Computed values

RuAl (Pm-3m), free-standing 0.63 nm thick (110) film, 3 atomic layers, 300 K, current along [1-10] | PBEsol + non-self-consistent spin-orbit coupling on rescaled r2SCAN geometries (remark: not checked against measurements) | Sharvin conductance per unit width 6.51 G₀/nm | area-specific ballistic conductance G_bal/A 0.799 ×10¹⁵ S/m² | conductance per unit cross section relative to bulk in the ballistic limit 0.598 | conductivity ratio σ/σ_bulk assuming equal, constant relaxation times 0.454
Co (P63/mmc), free-standing 0.99 nm thick (0001) film, 5 atomic layers, 300 K, current along [11-20] | r2SCAN on rescaled PBEsol geometries (remark: not checked against measurements; a lower magnetic state may have been missed) | Sharvin conductance per unit width 15.3 G₀/nm | area-specific ballistic conductance G_bal/A 1.19 ×10¹⁵ S/m² | conductance per unit cross section relative to bulk in the ballistic limit 1.12 | conductivity ratio σ/σ_bulk assuming equal, constant relaxation times 1.16 | G↑/(G↑ + G↓) in the ballistic limit (↑ = majority spin) 48 %
Ru (P63/mmc), free-standing 1.71 nm thick (0001) film, 8 atomic layers, with 7.9 N atoms/nm² adsorbed in an ordered layer on the top face, 300 K, current along [1-100] | r2SCAN (remark: not checked against measurements) | Sharvin conductance per width GSh/W at a Fermi-level offset of -0.2 eV 28.1 G₀/nm | Sharvin conductance per width GSh/W at a Fermi-level offset of -0.1 eV 28.5 G₀/nm | Sharvin conductance per width GSh/W at a Fermi-level offset of +0.1 eV 29.1 G₀/nm | Sharvin conductance per width GSh/W at a Fermi-level offset of +0.2 eV 30.5 G₀/nm
AlMo3 (Pm-3n, no. 223), freestanding (111) thin film (t = 0.75 nm), 11 atomic layers thick, Al-terminated top and bottom, current in the [1-21] direction at 300 K | r2SCAN (remark: not checked against measurements; very sensitive to the Fermi level) | Sharvin conductance per unit width 1.84 G₀/nm | area-specific ballistic conductance G_bal/A 0.190 ×10¹⁵ S/m² | conductance per unit cross section relative to bulk in the ballistic limit 0.365 | conductivity ratio σ/σ_bulk assuming equal, constant relaxation times 0.104
AlIr (Pm-3m, no. 221), freestanding (110) thin film (t = 0.42 nm), 2 monolayers, 300 K, transport along [001] | PBEsol + non-self-consistent spin-orbit coupling on rescaled r2SCAN geometries (remark: not checked against measurements) | Sharvin conductance per width GSh/W at a Fermi-level offset of -0.2 eV 5.29 G₀/nm | Sharvin conductance per width GSh/W at a Fermi-level offset of -0.1 eV 5.75 G₀/nm | Sharvin conductance per width GSh/W at a Fermi-level offset of +0.1 eV 4.94 G₀/nm | Sharvin conductance per width GSh/W at a Fermi-level offset of +0.2 eV 4.81 G₀/nm
WC (P-6m2), free-standing 2.98 nm thick (0001) film, 21 atomic layers, both faces W-terminated, 300 K, current along [1-100] | PBEsol on rescaled r2SCAN geometries (remark: not checked against measurements) | Sharvin conductance per width GSh/W at a Fermi-level offset of -0.2 eV 16.5 G₀/nm | Sharvin conductance per width GSh/W at a Fermi-level offset of -0.1 eV 15.2 G₀/nm | Sharvin conductance per width GSh/W at a Fermi-level offset of +0.1 eV 11.5 G₀/nm | Sharvin conductance per width GSh/W at a Fermi-level offset of +0.2 eV 10.3 G₀/nm
TiN (Fm-3m, no. 225), freestanding (100) thin film (t = 1.06 nm), 5 monolayers, 300 K, transport along [001] | RPBE on rescaled r2SCAN geometries (remark: not checked against measurements) | Sharvin conductance per unit width 16.1 G₀/nm | area-specific ballistic conductance G_bal/A 1.16 ×10¹⁵ S/m² | conductance per unit cross section relative to bulk in the ballistic limit 1.06 | conductivity ratio σ/σ_bulk assuming equal, constant relaxation times 0.968
Cu (Fm-3m, no. 225), freestanding (111) thin film (t = 0.62 nm), 3 layers of atoms, upper face decorated with ordered fluorine adatoms (9 nm⁻²), J ∥ [1-21], T = 300 K | PBEsol on rescaled r2SCAN geometries (remark: not checked against measurements) | Sharvin conductance per unit width 7.78 G₀/nm | area-specific ballistic conductance G_bal/A 0.976 ×10¹⁵ S/m² | conductance per unit cross section relative to bulk in the ballistic limit 0.858 | conductivity ratio σ/σ_bulk assuming equal, constant relaxation times 0.647 | ballistic conductance normalized to the clean-film value in the same crystallographic direction 0.810
AlNi (Pm-3m, no. 221), freestanding (111) thin film (t = 0.74 nm), 9 atomic layers, Al-terminated on both sides, ordered F adlayer of 7.1 atoms/nm² on the top surface, T = 300 K, transport along [10-1] | PBEsol on rescaled r2SCAN geometries (remark: not checked against measurements) | Sharvin conductance per width GSh/W at a Fermi-level offset of -0.2 eV 7.53 G₀/nm | Sharvin conductance per width GSh/W at a Fermi-level offset of -0.1 eV 8.21 G₀/nm | Sharvin conductance per width GSh/W at a Fermi-level offset of +0.1 eV 9.98 G₀/nm | Sharvin conductance per width GSh/W at a Fermi-level offset of +0.2 eV 10.2 G₀/nm
AlCo (Pm-3m, no. 221), freestanding (110) thin film (t = 2.4 nm), 12 monolayers, 300 K, transport along [1-10] | RPBE on rescaled PBEsol geometries (remark: not checked against measurements) | Sharvin conductance per unit width 11.2 G₀/nm | area-specific ballistic conductance G_bal/A 0.356 ×10¹⁵ S/m² | conductance per unit cross section relative to bulk in the ballistic limit 0.851 | conductivity ratio σ/σ_bulk assuming equal, constant relaxation times 0.683
AlRh (Pm-3m, no. 221), freestanding (111) thin film (t = 1.8 nm), 21 atomic layers thick, Al-terminated top and bottom, current in the [10-1] direction at 300 K | r2SCAN (remark: not checked against measurements) | Sharvin conductance per width GSh/W at a Fermi-level offset of -0.2 eV 10.1 G₀/nm | Sharvin conductance per width GSh/W at a Fermi-level offset of -0.1 eV 10.3 G₀/nm | Sharvin conductance per width GSh/W at a Fermi-level offset of +0.1 eV 10.0 G₀/nm | Sharvin conductance per width GSh/W at a Fermi-level offset of +0.2 eV 8.97 G₀/nm
Pt (Fm-3m, no. 225), freestanding (111) thin film (t = 4.07 nm), 18 monolayers, 300 K, transport along [1-21] | PBEsol (remark: not checked against measurements) | Sharvin conductance per width GSh/W at a Fermi-level offset of -0.2 eV 96.6 G₀/nm | Sharvin conductance per width GSh/W at a Fermi-level offset of -0.1 eV 98.7 G₀/nm | Sharvin conductance per width GSh/W at a Fermi-level offset of +0.1 eV 79.5 G₀/nm | Sharvin conductance per width GSh/W at a Fermi-level offset of +0.2 eV 66.7 G₀/nm
NiSi2 (Fm-3m), free-standing 0.62 nm thick (111) film, 6 atomic layers, both faces Si-terminated and cut 0.78 Å above the next Ni layer, with 8 O atoms/nm² adsorbed in an ordered layer on the top face, 300 K, current along [10-1] | PBEsol on rescaled r2SCAN geometries (remark: not checked against measurements) | Sharvin conductance per unit width 3.54 G₀/nm | area-specific ballistic conductance G_bal/A 0.441 ×10¹⁵ S/m² | conductance per unit cross section relative to bulk in the ballistic limit 0.755 | conductivity ratio σ/σ_bulk assuming equal, constant relaxation times 0.689
W (Im-3m, no. 229), freestanding (110) thin film (t = 1.79 nm), 8 monolayers, 300 K, transport along [1-1-1] | PBEsol on rescaled r2SCAN geometries (remark: not checked against measurements) | Sharvin conductance per unit width 25.2 G₀/nm | area-specific ballistic conductance G_bal/A 1.09 ×10¹⁵ S/m² | conductance per unit cross section relative to bulk in the ballistic limit 1.15 | conductivity ratio σ/σ_bulk assuming equal, constant relaxation times 0.939
Al (Fm-3m, no. 225), freestanding (111) thin film (t = 0.69 nm), 3 monolayers, 300 K, transport along [10-1] | RPBE on rescaled r2SCAN geometries (remark: not checked against measurements) | Sharvin conductance per unit width 10.7 G₀/nm | area-specific ballistic conductance G_bal/A 1.18 ×10¹⁵ S/m² | conductance per unit cross section relative to bulk in the ballistic limit 0.818 | conductivity ratio σ/σ_bulk assuming equal, constant relaxation times 0.686
TiAl (P4/mmm), free-standing 0.61 nm thick (001) film, indices of the four-atom cell, 3 atomic layers, both faces Al-terminated, 300 K, current along [1-10] | r2SCAN (remark: not checked against measurements) | Sharvin conductance per width GSh/W at a Fermi-level offset of -0.2 eV 4.89 G₀/nm | Sharvin conductance per width GSh/W at a Fermi-level offset of -0.1 eV 3.72 G₀/nm | Sharvin conductance per width GSh/W at a Fermi-level offset of +0.1 eV 2.25 G₀/nm | Sharvin conductance per width GSh/W at a Fermi-level offset of +0.2 eV 3.29 G₀/nm
Os (P63/mmc), free-standing 1.73 nm thick (0001) film, 8 atomic layers, 300 K, current along [1-100] | PBEsol on rescaled r2SCAN geometries (remark: not checked against measurements) | Sharvin conductance per width GSh/W at a Fermi-level offset of -0.2 eV 27.9 G₀/nm | Sharvin conductance per width GSh/W at a Fermi-level offset of -0.1 eV 29.2 G₀/nm | Sharvin conductance per width GSh/W at a Fermi-level offset of +0.1 eV 29.9 G₀/nm | Sharvin conductance per width GSh/W at a Fermi-level offset of +0.2 eV 30.1 G₀/nm
MoP (P-6m2, no. 187), freestanding (0001) thin film (t = 0.48 nm), 3 atomic layers thick, Mo-terminated top and bottom, current in the [1-100] direction at 300 K | PBEsol on rescaled r2SCAN geometries (remark: not checked against measurements) | Sharvin conductance per width GSh/W at a Fermi-level offset of -0.2 eV 8.65 G₀/nm | Sharvin conductance per width GSh/W at a Fermi-level offset of -0.1 eV 7.71 G₀/nm | Sharvin conductance per width GSh/W at a Fermi-level offset of +0.1 eV 7.90 G₀/nm | Sharvin conductance per width GSh/W at a Fermi-level offset of +0.2 eV 8.36 G₀/nm
TiSi2 (Fddd, no. 70), freestanding (010) thin film (t = 1.24 nm), a < b < c, 18 atomic layers thick, both surfaces Si-terminated, cut 0.72 Å above the next Ti plane, T = 300 K, transport along [100] | PBEsol on rescaled r2SCAN geometries (remark: not checked against measurements) | Sharvin conductance per unit width 9.37 G₀/nm | area-specific ballistic conductance G_bal/A 0.590 ×10¹⁵ S/m² | conductance per unit cross section relative to bulk in the ballistic limit 0.878 | conductivity ratio σ/σ_bulk assuming equal, constant relaxation times 0.608
Mo (Im-3m, no. 229), freestanding (100) thin film (t = 0.47 nm), 3 monolayers, 300 K, transport along [001] | PBEsol on rescaled r2SCAN geometries (remark: not checked against measurements) | Sharvin conductance per width GSh/W at a Fermi-level offset of -0.2 eV 9.95 G₀/nm | Sharvin conductance per width GSh/W at a Fermi-level offset of -0.1 eV 10.3 G₀/nm | Sharvin conductance per width GSh/W at a Fermi-level offset of +0.1 eV 11.0 G₀/nm | Sharvin conductance per width GSh/W at a Fermi-level offset of +0.2 eV 12.1 G₀/nm
Ir (Fm-3m), free-standing 1.09 nm thick (110) film, 8 atomic layers, 300 K, current along [001] | PBEsol + non-self-consistent spin-orbit coupling on rescaled r2SCAN geometries (remark: not checked against measurements; a lower magnetic state may have been missed; functionals differ widely on its moments) | Sharvin conductance per width GSh/W at a Fermi-level offset of -0.2 eV 14.1 G₀/nm | Sharvin conductance per width GSh/W at a Fermi-level offset of -0.1 eV 15.3 G₀/nm | Sharvin conductance per width GSh/W at a Fermi-level offset of +0.1 eV 14.1 G₀/nm | Sharvin conductance per width GSh/W at a Fermi-level offset of +0.2 eV 14.6 G₀/nm
Ta (Im-3m, no. 229), freestanding (110) thin film (t = 0.7 nm), 3 layers of atoms, upper face decorated with ordered oxygen adatoms (6.5 nm⁻²), J ∥ [1-1-1], T = 300 K | RPBE on rescaled r2SCAN geometries (remark: not checked against measurements) | Sharvin conductance per width GSh/W at a Fermi-level offset of -0.2 eV 7.70 G₀/nm | Sharvin conductance per width GSh/W at a Fermi-level offset of -0.1 eV 8.05 G₀/nm | Sharvin conductance per width GSh/W at a Fermi-level offset of +0.1 eV 8.22 G₀/nm | Sharvin conductance per width GSh/W at a Fermi-level offset of +0.2 eV 8.49 G₀/nm
CoSi2 (Fm-3m), free-standing 3.07 nm thick (111) film, 30 atomic layers, both faces Si-terminated and cut 0.77 Å above the next Co layer, with 8.2 O atoms/nm² adsorbed in an ordered layer on the top face, 300 K, current along [10-1] | r2SCAN (remark: not checked against measurements) | Sharvin conductance per unit width 29.6 G₀/nm | area-specific ballistic conductance G_bal/A 0.747 ×10¹⁵ S/m² | conductance per unit cross section relative to bulk in the ballistic limit 0.936 | conductivity ratio σ/σ_bulk assuming equal, constant relaxation times 0.744 | ballistic conductance normalized to the clean-film value in the same crystallographic direction 0.987
ScAl3 (Pm-3m, no. 221), freestanding (100) thin film (t = 1.84 nm), 9 atomic layers thick, Al-terminated top and bottom, current in the [011] direction at 300 K | RPBE on rescaled r2SCAN geometries (remark: not checked against measurements) | Sharvin conductance per width GSh/W at a Fermi-level offset of -0.2 eV 13.4 G₀/nm | Sharvin conductance per width GSh/W at a Fermi-level offset of -0.1 eV 12.6 G₀/nm | Sharvin conductance per width GSh/W at a Fermi-level offset of +0.1 eV 11.1 G₀/nm | Sharvin conductance per width GSh/W at a Fermi-level offset of +0.2 eV 11.9 G₀/nm
Rh (Fm-3m, no. 225), freestanding (100) thin film (t = 3.04 nm), 16 monolayers, 300 K, transport along [011] | PBEsol + non-self-consistent spin-orbit coupling on rescaled r2SCAN geometries (remark: not checked against measurements) | Sharvin conductance per unit width 67.7 G₀/nm | area-specific ballistic conductance G_bal/A 1.73 ×10¹⁵ S/m² | conductance per unit cross section relative to bulk in the ballistic limit 0.759 | conductivity ratio σ/σ_bulk assuming equal, constant relaxation times 0.597
Al2Cu (I4/mcm, no. 140), freestanding (110) thin film (t = 0.99 nm), [1-1-1] transport at 300 K, 9-atomic-layer slab with two Al-terminated surfaces, each cleaved 1.35 Å above the underlying Al layer, top side carrying an ordered O adlayer of 4.9 × 10¹⁴ atoms/cm² | RPBE on rescaled r2SCAN geometries (remark: not checked against measurements) | Sharvin conductance per unit width 7.95 G₀/nm | area-specific ballistic conductance G_bal/A 0.611 ×10¹⁵ S/m² | conductance per unit cross section relative to bulk in the ballistic limit 0.629 | conductivity ratio σ/σ_bulk assuming equal, constant relaxation times 0.401 | ballistic conductance normalized to the clean-film value in the same crystallographic direction 0.632
Au (Fm-3m), free-standing 1.17 nm thick (110) film, 8 atomic layers, 300 K, current along [001] | PBEsol + non-self-consistent spin-orbit coupling on rescaled r2SCAN geometries (remark: not checked against measurements) | Sharvin conductance per width GSh/W at a Fermi-level offset of -0.2 eV 10.7 G₀/nm | Sharvin conductance per width GSh/W at a Fermi-level offset of -0.1 eV 10.5 G₀/nm | Sharvin conductance per width GSh/W at a Fermi-level offset of +0.1 eV 10.4 G₀/nm | Sharvin conductance per width GSh/W at a Fermi-level offset of +0.2 eV 10.5 G₀/nm
CoSi (P213), free-standing 1.27 nm thick (111) film, 20 atomic layers, unlike faces with the top one Co-terminated and cut 0.71 Å above the next Si layer, 300 K, current along [10-1] | RPBE on rescaled r2SCAN geometries (remark: not checked against measurements; functionals differ widely on its moments) | Sharvin conductance per unit width 2.54 G₀/nm | area-specific ballistic conductance G_bal/A 0.153 ×10¹⁵ S/m² | conductance per unit cross section relative to bulk in the ballistic limit 2.03 | conductivity ratio σ/σ_bulk assuming equal, constant relaxation times 1.39 | G↑/(G↑ + G↓) in the ballistic limit (↑ = majority spin) 34 %
NbAs (I41md), free-standing 0.59 nm thick (001) film, 4 atomic layers, unlike faces with the top one Nb-terminated, with 8.3 H atoms/nm² adsorbed in an ordered layer on the top face, 300 K, current along the more conductive in-plane <100> axis | r2SCAN (remark: not checked against measurements; magnetic here, unlike the bulk, perhaps spuriously; functionals differ widely on its moments; very sensitive to the Fermi level) | Sharvin conductance per width GSh/W at a Fermi-level offset of -0.2 eV 3.79 G₀/nm | Sharvin conductance per width GSh/W at a Fermi-level offset of -0.1 eV 3.31 G₀/nm | Sharvin conductance per width GSh/W at a Fermi-level offset of +0.1 eV 1.95 G₀/nm | Sharvin conductance per width GSh/W at a Fermi-level offset of +0.2 eV 2.42 G₀/nm
MoSi2 (I4/mmm, no. 139), freestanding (110) thin film (t = 1.81 nm), 8 layers of atoms, upper face decorated with ordered oxygen adatoms (5.6 nm⁻²), J ∥ [1-10], T = 300 K | PBEsol on rescaled r2SCAN geometries (remark: not checked against measurements) | Sharvin conductance per unit width 6.20 G₀/nm | area-specific ballistic conductance G_bal/A 0.266 ×10¹⁵ S/m² | conductance per unit cross section relative to bulk in the ballistic limit 2.19 | conductivity ratio σ/σ_bulk assuming equal, constant relaxation times 1.22 | ballistic conductance normalized to the clean-film value in the same crystallographic direction 0.811
Ag (Fm-3m, no. 225), freestanding (100) thin film (t = 1.23 nm), 6 monolayers, 300 K, transport along [001] | PBEsol + non-self-consistent spin-orbit coupling on rescaled r2SCAN geometries (remark: not checked against measurements) | Sharvin conductance per width GSh/W at a Fermi-level offset of -0.2 eV 12.5 G₀/nm | Sharvin conductance per width GSh/W at a Fermi-level offset of -0.1 eV 12.5 G₀/nm | Sharvin conductance per width GSh/W at a Fermi-level offset of +0.1 eV 13.0 G₀/nm | Sharvin conductance per width GSh/W at a Fermi-level offset of +0.2 eV 13.3 G₀/nm
NiSi (Pnma, no. 62), freestanding (010) thin film (t = 1.17 nm), 7 layers of atoms, upper face decorated with ordered fluorine adatoms (3.5 nm⁻²), J ∥ [100], T = 300 K | RPBE on rescaled r2SCAN geometries (remark: not checked against measurements) | Sharvin conductance per width GSh/W at a Fermi-level offset of -0.2 eV 6.91 G₀/nm | Sharvin conductance per width GSh/W at a Fermi-level offset of -0.1 eV 7.52 G₀/nm | Sharvin conductance per width GSh/W at a Fermi-level offset of +0.1 eV 8.80 G₀/nm | Sharvin conductance per width GSh/W at a Fermi-level offset of +0.2 eV 8.29 G₀/nm